First-principles data

1. Ba2AlTaO6 (P4/mmm), neutral Ta vacancy, 40-atom cell: GGA-PBEsol average outward relaxation of the first-neighbor shell around the defect 0.211 angstrom, largest atomic shift in the host crystal 0.448 angstrom
2. Fe2CoNi5 (Pmmm), neutral iron antisite on the cobalt site, cell size N_atoms = 32: GGA-PBE average outward relaxation of the first-neighbor shell around the defect 0.010 angstrom, largest atomic shift in the host crystal 0.024 angstrom